First-principles data

PBEsol predicts that a substitutional cobalt impurity at the zinc site (Co_Zn) in ZnInGaO4 (indium gallium zinc oxide) (space group R3m, rhombohedral) (ordered model, neutral, 3 unpaired electrons) (remark: sensitive to a small gap between the defect's levels) has a Co–O bond-stretching stiffness for each of the 3 O atoms closest to Co of 5.2 eV/Å², a Co–O stretching force constant for the 4th nearest O atom of 3.8 eV/Å² and a Co–O stretching force constant for the 5th nearest O atom of -0.7 eV/Å².